Computed values

Crystal, Space group, Method, Result
Rh₅RuCr₆, "Immm, No. 71", r²SCAN, Cr–Rh nearest-neighbor distance 2.65 Å; Cr–Ru nearest-neighbor distance 2.65 Å
SnGa₁₄Zn, "P4/mmm, No. 123", r²SCAN, avg. Bader charge (Zn) 0.09 e; avg. Bader charge (Ga) -0.01 e; avg. Bader charge (Sn) 0.06 e
Sn₃Sc₇N₂, "I4/mmm, No. 139", r²SCAN, volume 19.3 Å^3/atom
Zn₃Cu₃Rh₂, "Pmmm, No. 47", r²SCAN, volume 12.7 Å^3/atom
MoZr₂Ba₃O₉, "C2/m, No. 12", r2SCAN+U, maximum integrated spin magnetization within an atomic sphere 1.08 μ_B
Pt₅Pd₂Sc, "I4/mmm, No. 139", r²SCAN, imaginary part of the dielectric constant due to interband transitions at 3 eV 13; imaginary part of the dielectric constant due to interband transitions at 5 eV 7.4
TbTl₃As₂O₆, "P3̄m1, No. 164", r2SCAN shifted to the HSE06 gap, "no(589 nm) 2.25; n (E ∥ c, λ = 589 nm) 2.29"
BiAg₅O₄, "P2₁/c, No. 14", r²SCAN, elastic constant C44 14.5 GPa; elastic constant C55 14.0 GPa; elastic constant C66 19.2 GPa; elastic constant C15 -1.8 GPa; elastic constant C25 4.0 GPa; elastic constant C35 4.6 GPa
Zr₆O, "Pnma, No. 62", r²SCAN, calculated electronic band gap 0.00 eV
MnRbCs₂H₆, "I4/mmm, No. 139", r²SCAN, n(Cs 5p) per atom summed over filled states 6.0; centre of gravity of the occupied Cs 5p states with respect to the top of the valence band -10.15 eV; n(Rb 4p) per atom summed over filled states 6.0; centre of gravity of the occupied Rb 4p states with respect to the top of the valence band -13.08 eV; n(Mn 3d) per atom summed over filled states 5.3; centre of gravity of the occupied Mn 3d states with respect to the top of the valence band -4.06 eV
La₄GeSi, "Pmmn, No. 59", r²SCAN, density of states at the Fermi level 0.74 per eV per atom
SnMgAgSe₄, "Imma, No. 74", r2SCAN+rVV10, "ε1 at 633 nm 3.5; optical dielectric constant (imaginary part, 633 nm) 3.5"
Bi₂Ba₅OTe, "P4/mmm, No. 123", r2SCAN+rVV10, DOS effective mass md* of the conduction band 0.32 m_e; effective density of states for electrons at room temperature 4.6e+18 cm⁻³; energy offset of the second conduction band from the first 0.23 eV; hole eff. mass 0.30 m_e; DOS effective mass m*_DOS (holes) 0.78 m_e; effective density of states at the valence band edge at room temperature 1.7e+19 cm⁻³
FeHBr₄, "Cc, No. 9", HSE06, calculated electronic band gap 2.70 eV
KBiC₂O₆, "C2/c, No. 15", r²SCAN, electronic band gap at the r2SCAN level without SOC 4.76 eV
AlNiAu₂, "P4mm, No. 99", r²SCAN, ΔEf -0.28 eV atom⁻¹
Zn₆Cu₃Pt₂, "P1, No. 1", r²SCAN, bare plasma frequency ωpl 6.45 eV; RMS Fermi velocity 9.30 ×10⁵ m/s; electrical resistivity times electron MFP 11.5 ×10⁻¹⁶ Ω m²; lowest Drude plasma frequency 5.89 eV; plasma frequency along the direction where it is highest 7.06 eV; ρλ product along the best axis 9.67 ×10⁻¹⁶ Ω m²
ZnCuHf₄, "P4/mmm, No. 123", r²SCAN, magnitude of e²qQ/h at the Zn site 4.91 MHz; highest NQR transition frequency for Zn 1.47 MHz
Au₉Pt₂Pd, "P4/mmm, No. 123", r²SCAN, worst-axis resistivity scaling figure of merit ρ0 × λ 10.8 ×10⁻¹⁶ Ω m²
GaAgSc, "C2/m, No. 12", r²SCAN, "ε1 at 633 nm -2.0; optical dielectric constant (imaginary part, 633 nm) 13"
AgLuTe₂, "P4̄2₁m, No. 113", r2SCAN+rVV10, Ag–Te nearest-neighbor distance 2.85 Å; Lu–Te nearest-neighbor distance 2.99 Å
wurtz-kesterite ZnLi₂GeSe₄, -, r²SCAN, electric field gradient Vzz at Zn -0.92 ×10²¹ V/m²; Zn quadrupolar asymmetry parameter ηQ 0.65; magnitude of e²qQ/h at the Zn site 2.72 MHz; highest NQR transition frequency for Zn 0.761 MHz; electric field gradient Vzz at Ge 0.61 ×10²¹ V/m²; Ge quadrupolar asymmetry parameter ηQ 0.63
RaMnCO₃F₂, "P6₃/m, No. 176", r2SCAN+U shifted to the HSE06 gap, lowest photon energy with direct absorption coefficient α_dir ≥ 1 μm⁻¹ 6.03 eV; calculated absorption edge offset above Eg 0.55 eV; lowest photon energy with direct absorption coefficient α_dir ≥ 10 μm⁻¹ 7.24 eV; absorption coefficient at 589 nm from direct transitions 0.00 per μm; ideal solar cell efficiency for a 0.5 μm thick absorber with direct absorption only 0.0 %
Ru₅Mg₂B₄, "Pbam, No. 55", r²SCAN, shear elastic modulus 129 GPa; Young's modulus E 329 GPa; Poisson ratio 0.28; density 8.06 g/cm3; bulk modulus 245 GPa; elastic anisotropy (universal index) 0.27